Computed values

lithium manganese cobalt germanide LiMnCoGe in F-43m, (1 0 0)-oriented surface | DFT-r2SCAN | γ_surf 1.48 J m⁻²
K3LiSiO4 in P21/c, (10-1) surface | DFT-r2SCAN | γ_surf 0.48 J m⁻²